Computed values

CdK2STe3Th (space group Pm) by HSE06 (remark: doubtful: it includes the strain energy of another functional's geometry) → energy of mixing from K2CdThTe4 and K2CdThS4 in the P2/m structure 0.248 meV/atom